DFT results

Q: What does DFT (PBEsol) give for an isolated sheet of PtSSe (remark: doubtful)?
A: The ionization potential is 6.33 eV.

Task: estimate the optB88-vdW result for an isolated sheet of W2S3Se (uniaxial ΔL/L_0 = -0.5% along the in-plane direction orthogonal to a shortest lattice vector) (remark: doubtful).
Answer: ionization potential 5.53 eV

Q: What does HSE06@PBE give for an isolated sheet of WMoSe4 (in-plane ε_xx = ε_yy = +3%)?
A: The ionization potential is 5.47 eV.

Q: What does PBE+D3(BJ) give for an isolated sheet of SnSe2 (lattice parameters set to SnS2 values)?
A: The ionization potential is 5.47 eV.

Task: estimate the DFT (PBEsol) result for a sheet of SnSiS2Se2 (-1.2% biaxial strain in its plane) (remark: doubtful).
Answer: ionization potential 5.52 eV

Task: estimate the DFT-LDA result for an isolated sheet of In2TeSe (uniaxial ΔL/L_0 = +1% along the in-plane direction orthogonal to a shortest lattice vector) (remark: doubtful).
Answer: ionization potential 5.44 eV

Task: estimate the HSE06@PBE result for an isolated sheet of Sn3S4Se2.
Answer: ionization potential 6.62 eV

Q: What does HSE06@PBE give for an isolated sheet of MoSe2?
A: The ionization potential is 5.44 eV.

Task: estimate the DFT (PBE) result for an isolated sheet of CdTeMoO6 (in-plane ε_xx = ε_yy = +1.5%).
Answer: ionization potential 7.74 eV

Task: estimate the PBE+D4 result for a sheet of In2SeS (+0.5% biaxial strain in its plane) (remark: doubtful).
Answer: ionization potential 6.06 eV

Task: estimate the RPBE result for an isolated sheet of Ga2SeS (in-plane ε_xx = ε_yy = -1%) (remark: doubtful).
Answer: ionization potential 5.99 eV

Task: estimate the RPBE result for an isolated sheet of WSSe (uniaxial ΔL/L_0 = +1% along the in-plane direction orthogonal to a shortest lattice vector).
Answer: ionization potential 5.22 eV

Task: estimate the DFT (PBE) result for an isolated sheet of Sb3GaSe4Te2 (remark: doubtful: the k-points may have missed a band edge, or a crossing of bands).
Answer: ionization potential 5.09 eV

Task: estimate the r2SCAN meta-GGA result for an isolated sheet of HfZrSe4.
Answer: ionization potential 5.98 eV

Task: estimate the DFT (PBEsol) result for a sheet of SnGeBi4Se8.
Answer: ionization potential 5.42 eV

Task: estimate the HSE06@PBE result for a sheet of HfZrO3Te (-1% uniaxial strain along a shortest lattice vector) (remark: doubtful).
Answer: ionization potential 5.13 eV

Task: estimate the r2SCAN meta-GGA result for a sheet of HgBr2.
Answer: ionization potential 7.32 eV

Q: What does DFT (PBE) give for an isolated sheet of HfZrSn2S8 (lattice parameters set to HfZrSn2Se8 values)?
A: The ionization potential is 6.70 eV.

Q: What does DFT (PBEsol) give for an isolated sheet of PbSnNF (remark: doubtful)?
A: The ionization potential is 5.07 eV.

Q: What does DFT (PBEsol) give for an isolated sheet of InS (in-plane ε_xx = ε_yy = +1.5%)?
A: The ionization potential is 6.30 eV.

Task: estimate the DFT (PBE) result for an isolated sheet of HfSn2S4Se2 (in-plane ε_xx = ε_yy = +1.2%) (remark: doubtful).
Answer: ionization potential 6.46 eV

Q: What does DFT (PBE) give for an isolated sheet of GeSnI4 (in-plane ε_xx = ε_yy = -0.75%)?
A: The ionization potential is 5.78 eV.

Q: What does rSCAN give for an isolated sheet of InGaSe2 (remark: doubtful)?
A: The ionization potential is 6.15 eV.

Task: estimate the HSEsol result for an isolated sheet of Sn3Ge5S3Se5 (remark: doubtful).
Answer: ionization potential 5.15 eV

Task: estimate the DFT (PBEsol) result for an isolated sheet of BiAs2SbSe3Te3 (remark: doubtful).
Answer: ionization potential 5.30 eV

Q: What does PBE+D2 give for an isolated sheet of Sb2STe2 (remark: doubtful)?
A: The ionization potential is 5.72 eV.

Q: What does HSE06+D3(BJ) give for an isolated sheet of AgP2BiS6 (lattice parameters set to AgP2BiSe6 values) (remark: doubtful: a control may not isolate what it is meant to, or may not be quite as described)?
A: The ionization potential is 7.18 eV.

Q: What does HSE06+D4 give for an isolated sheet of BiInTe3 (remark: doubtful)?
A: The ionization potential is 5.51 eV.

Task: estimate the revPBE result for an isolated sheet of SnSb2S2Te2 (remark: doubtful).
Answer: ionization potential 4.41 eV

Q: What does WC give for an isolated sheet of As2Se3 (uniaxial ε = +1.2% along the shortest lattice translation)?
A: The ionization potential is 5.20 eV.

Task: estimate the HSE06@PBE result for an isolated sheet of SnSe (in-plane ε_xx = ε_yy = +0.75%).
Answer: ionization potential 4.58 eV

Task: estimate the r2SCAN meta-GGA result for an isolated sheet of TiS2.
Answer: ionization potential 6.09 eV